| compound | space group | case | theory | remark | result |
|---|---|---|---|---|---|
| diamond-cubic Ge | Fd-3m, #227 | arsenic–bismuth complex (As_Ge–Bi_Ge), lowest-energy configuration for each charge state | r2SCAN meta-GGA | the pair may not be bound | P_min (q = +2, E_F at VBM), lowest principal value of the elastic dipole tensor P_ij (P > 0 for expansion) 9.5 eV; middle eigenvalue of the elastic dipole tensor, charge state +2, E_F at the valence band maximum (positive for lattice expansion) 10.1 eV; maximum eigenvalue of the elastic dipole tensor P_ij for q = +2 and E_F = E_VBM (positive = expansive) 10.1 eV |
| α-Al2O3 | R-3c | C on O's site next to Y on Al's site, charge -1, spin 1/2, about C1 symmetry, nucleus: Al with 5 O at 1.85 to 2.04 Å and 1 C at 1.91 Å, 1.91 Å from the atom with the most spin | r2SCAN on HSE06 geometries | the isotropic part lacks core polarization | ²⁷Al isotropic hyperfine coupling constant -42.6 MHz; ²⁷Al anisotropic hyperfine constant b (A∥ = a + 2b) 2.45 MHz |
| TDMAHf adsorbed on clean GaP(110) | - | undissociated, 0.80 molecules/nm² | rev-vdW-DF2//r2SCAN+rVV10 | the same calculation in r2SCAN+rVV10 missed its lab check | binding energy to the surface (negative if bound) -1.94 eV |
| CH3C(CH3)O* dissociation to CH3C(CH2)O* + H* at the (110) surface of tungsten | - | - | r2SCAN+rVV10//rev-vdW-DF2 | not checked against measurements | reaction energy relative to isolated adsorbed species, without coadsorbate interactions -0.88 eV |
| rutile SnO2 | P42/mnm, #136 | aluminum–zinc complex (Al_Sn–Zn_Sn), lowest-energy configuration for each charge state | r2SCAN meta-GGA | the pair may not be bound; not checked against measurements | P_min (q = -3, E_F at VBM), lowest principal value of the elastic dipole tensor P_ij (P > 0 for expansion) -10.3 eV; middle eigenvalue of the elastic dipole tensor, charge state -3, E_F at the valence band maximum (positive for lattice expansion) -5.2 eV; maximum eigenvalue of the elastic dipole tensor P_ij for q = -3 and E_F = E_VBM (positive = expansive) -3.1 eV |
| amorphous In-Ga-Zn oxide (In:Ga:Zn = 1:3:2) | - | Ga atom (bonded to 4 O; 3.49 Å from the defect) at an O vacancy holding one H (charge -1; as H on metal; the missing O was bonded to 2 Ga and 1 Zn; nearest metals Ga at 1.5 Å, Ga at 1.7 Å, Zn at 2.3 Å, Ga at 3.2 Å and Ga at 3.3 Å) | r2SCAN meta-GGA | such values missed their lab check; a learned potential made the glass; metals trap two of the electrons, and in HSE06 such forms are almost never as stable as charge +1 | ⁷¹Ga quadrupole coupling C_Q (eQV_zz/h) -16.0 MHz; η_Q 0.57 |
| amorphous SiO2 with 4.1 OH per nm² | - | band of the bend of OH bonded to Si (mixed with the Si-O stretch of OH bonded to Si; the higher in wavenumber of 2 such; one mode per cell) at the reacting site before the step O-H* + O-SiCl3* → (O)2SiCl2* + HCl (earlier: SiCl4 binds at O-H and loses Cl as HCl), 1.5 nm² cell | DFT (PBEsol) | not checked against measurements; one small patch, and a learned potential made the glass | infrared band strength per cell for out-of-plane polarisation 74 km/mol |
| three-reactant thermal ALD of nickel on the Ni(111) facet, with a Ni(CO)4 dose, then an O2 dose, then a H2 dose | - | doses: 10 Pa for 2 s then 100 Pa for 10 s then 100 Pa for 10 s, with 5 s purges | a mean-field microkinetic model on rev-vdW-DF2 (worse than guessing on published processes) | this model missed its lab check; may miss an oxide, with no Hubbard U; the model has no sink for the precursor's carbon, so any that stays limits growth; saturation is unsure, as dense layers rebuild the surface; rests on which adsorbates are assumed to crowd each other; the film may be impure | onset temperature of the ALD window in a scan from 50 to 400 °C 50 °C |
| reconstructed OH-terminated amorphous InGaZnO4 surface with 0.9 HCl/nm² added | - | recoil ejection of Cl from the surface, outermost Cl atom with 1 Cl-In bond to the surface, recoil along the outward surface normal, 1.16 nm² cell, 0 K | r2SCAN meta-GGA | not checked against measurements; a learned potential made the glass | rigid dissociation energy for loss of neutral Cl (no atoms relaxed) 4.24 eV |
| amorphous oxide with a metal composition of In:Ga:Zn = 1:4:1 | - | O atom (bonded to 2 Ga and 1 Zn; 2.93 Å from the defect) at an O vacancy holding two H (charge +2; as one H on metal and a hydroxyl; the missing O was bonded to 3 Ga; nearest metals Ga at 1.5 Å, Zn at 2.9 Å, Ga at 3.0 Å, Ga at 3.0 Å and Ga at 3.0 Å) | HSE06 on r2SCAN geometries | such values missed their lab check; a learned potential made the glass; includes a lasting rearrangement of the glass | ¹⁷O quadrupole coupling constant (C_Q) 5.07 MHz |
| bare β-Ga2O3 (010) surface | - | surface O atom (bonded to Ga, and to Mo of the adsorbate; 1.0 Å above the adsorbate-free surface's top heavy atom) beside reacted MoF6 (split into F4Mo (on Ga and O) and 2 × F (on Ga)), 0.73 nm⁻² coverage | r2SCAN on r2SCAN+rVV10 geometries | the surface is metastable, as it has a lower form; other products may be lower; less sure, as electrons probably drifted into a level that the hole pulls down | QTAIM charge of O in the presence of the core hole, including the hole's charge -0.63 e |
| 4H-SiC | - | manganese at the silicon position, 4H, Si(k) site, charge state -1, 4 unpaired electrons, free-carrier scattering neglected, defect concentration 1 × 10²⁰ cm⁻³, directionally averaged | PBEsol (partly with r2SCAN force constants) + T-matrix and Boltzmann transport | the same calculation in r2SCAN missed its lab check on dopants that give free carriers; the defect's scattering is probably a little low; leaves out scattering by the defect's spin or reorientation; rough, as its electronic state depends on the k-points; rough, as an atom is too loosely held to be harmonic; sensitive to a small gap between the defect's levels | LTC at 300 K with the defect modelled solely by changes in interatomic force constants 95.5 W/mK |
| nitrided SiO2 film on a 4H-SiC(11-20) substrate | - | Si atom (bonded to 4 C at 1.88 to 1.90 Å; 4.2 Å from the defect's centre; 6.8 Å into the 4H-SiC from the other interface) at interstitial H (charge +1; 7.3 Å into the 4H-SiC from the interface) in a stack | PBEsol ΔSCF on HSE06 geometries | atoms' shifts narrowly missed their lab check; one small model of the interface; the frozen core made Si's shifts 12% too large in test molecules | ΔBE(Si 2p) vs. the interior average of defect-free 4H-SiC 0.36 eV; Si 2p core-level shift in the initial-state approximation, relative to the average for atoms inside the 4H-SiC in the absence of the defect 0.37 eV; screening contribution to the Si 2p binding-energy shift, referenced to the average peak position inside the 4H-SiC without the defect -0.01 eV |
| Pb-doped SrTiO3 perovskite (2 Pb replacing Sr per 8 f.u.) | - | one SQS, cell shape and volume relaxed to zero stress, space group Pm | HSE06 on r2SCAN+rVV10 geometries | not checked against measurements | calculated bandgap energy 3.56 eV |
| SiH3I(a) → SiH3(a) + I(a) on CoSi2(110)-Co/Si | - | - | r2SCAN+rVV10//rev-vdW-DF2 | not checked against measurements | reaction energy relative to isolated adsorbed species, without coadsorbate interactions -0.52 eV |
| gas-phase reaction MoH2Cp2 + Si(NH2)4 → MoH2(NH2)Cp + Si(NH2)3(cyclo[CHCHCHCHCH]) | - | second reactant: a molecular model of an amino group; surface modeled: silicon nitride | PBE0-D3(BJ)//ωB97X-D3(BJ) | not checked against measurements; the saddle lies below the separated products; another of the model's groups binds in the highest saddle, which may lie too low; a lower saddle may exist | activation enthalpy ΔH‡ at 298 K for the singlet pathway from isolated reactants 234.7 kJ/mol |
| amorphous oxide with a metal composition of In:Ga:Zn = 3:2:1 | - | O atom (of those within 4 Å) whose 1s level changes most at an O vacancy (charge 0) | r2SCAN with half a core hole | such values missed their lab check; a learned potential made the glass; some sites may ionize in a larger cell; some sites aren't minima in HSE06; some sites include a lasting rearrangement of the glass | shift in the O K-edge absorption threshold from that of the same atom with no defect, average of the 7 sites with bonds to 2 indium and 1 gallium atoms -0.25 eV; shift of the O K-edge absorption onset relative to the same atom without the defect, mean over the 3 sites bonded to 3 In -0.61 eV; per-atom defect-induced shift of the O K-edge onset, averaged over the 7 O sites coordinated by 1 In, 1 Ga and 1 Zn -0.21 eV; site-averaged oxygen K-edge X-ray absorption centroid shift (32 sites, each referenced to the same atom without the defect) -0.09 eV; shift in the center of gravity of the O K-edge absorption spectrum relative to the same atom in the defect-free structure, lowest value among 32 sites -0.53 eV; O K-edge absorption centroid shift relative to the same atom without the defect, maximum over 32 sites 0.84 eV |
| elementary step *SiClI3 → *SiI3 + *Cl on tetragonal-phase MoSi2(110) with mixed Mo/Si termination | - | - | harmonic transition-state theory on optB88-vdW//rev-vdW-DF2 | the same calculation in rev-vdW-DF2 missed its lab check on barriers | log10 k_f(200 °C) in s⁻¹ 7.1; log10 k_f(300 °C) in s⁻¹ 8.0; log10 k_f(400 °C) in s⁻¹ 8.7; common logarithm of the rate constant of the back reaction in s⁻¹ per site, at 300 °C and unit coverages 3.3; log10 of the reaction probability per gas-surface collision at 300 °C 0.0 |
| the reaction CoH(PF3)4* → Co(PF3)4* + H* on Co(0001) | - | - | harmonic transition-state theory on RPBE//rev-vdW-DF2 | it probably has a faster way to split; the reactant is unbound in this method, so this means little | log10 k_f(200 °C) in s⁻¹ 3.1; log10 k_f(300 °C) in s⁻¹ 4.6; log10 k_f(400 °C) in s⁻¹ 5.7 |
| magnesium- and zirconium-codoped wurtzite AlN, with 8.33% and 8.33% of cation sites occupied, respectively | - | (0001) epitaxial film, -2% biaxial strain, alloy modeled by one Al40Mg4Zr4N48 SQS, polarization reversal of 48 formula units along the lowest path found without constraints | r2SCAN+rVV10 | - | V_TS per cation 21.67 Å³; transition-state c/a ratio 1.663; calculated bandgap energy (at the transition state) 2.62 eV |
| ferroelectric o-phase (Pca21) HfO2 (111) layer between two grounded Ru (0001) contacts | - | 6 cation planes thick, hcp Ru strained to fit the film, abrupt single-domain model, polarization counted from cubic fluorite, polarized from bottom to top, with one O vacancy just above cation plane 1 from the bottom (by its place in the cubic fluorite), on a site that is threefold in the bulk, one per 45 Å², neutral cell, planes counted from the interface that the polarization points away from | r2SCAN+rVV10 | not checked against measurements; the vacancy moved to another sort of site, and these values are for that one | ΔE_band relative to E_F at cation plane no. 1 (defective − defect-free) -0.04 eV; ΔE_band relative to E_F at cation plane no. 2 (defective − defect-free) -0.13 eV; ΔE_band relative to E_F at cation plane no. 3 (defective − defect-free) -0.09 eV; ΔE_band relative to E_F at cation plane no. 4 (defective − defect-free) -0.06 eV; ΔE_band relative to E_F at cation plane no. 5 (defective − defect-free) -0.03 eV; ΔE_band relative to E_F at cation plane no. 6 (defective − defect-free) -0.01 eV |
| baddeleyite-type HfO2 | - | calcium–vacancy complex (Ca_Hf–v_O), lowest-energy configuration for each charge state | HSE06 hybrid DFT | not checked against measurements | relaxation volume at charge -2, Fermi level at the top of the valence band 6.1 Å³; relaxation volume of the defect with charge -2, electron chemical potential at the CBM 6.0 Å³; formation energy shift per percent of tensile biaxial (001) strain, q = -2, at E_F = E_V -183 meV/%; first derivative of the defect formation energy with respect to tensile strain, [100] uniaxial stress, q = -2, Fermi level pinned at the top of the valence band -108 meV/% |
| β-phase Si3N4 (0001) surface functionalized with NH2 at 6.0 groups/nm² and NH at 6.0 groups/nm² | - | etch step (*N)2(*NH)SiCl + HCl(g) + H2O(g) → (*N)(*NH)SiCl2 + *NH + H2O(g) (HCl breaking the Si-N back bond (to *N), with H2O as the proton's relay), simulation cell of 1.50 nm² | HSE06-D3(BJ)//r2SCAN+rVV10 with a ωB97M-V cluster correction | not checked against measurements | net energy change from isolated reactants to isolated products 2.01 eV; energy of the adsorbed products relative to the separated reactants 1.55 eV |
| bixbyite In2O3 | - | magnesium–vacancy complex (Mg_In–v_O), In site with 6 O ligands, mean bond length 2.19 Å, net spin moment 1 μB when the charge is +2 and 0 μB when it is +1, metastable geometry at charge +1 | HISS | from an extrapolated curve; such barriers missed their lab check, and real ones can be far lower | Marcus barrier height for electron trapping at the defect with charge +2 0.39 eV |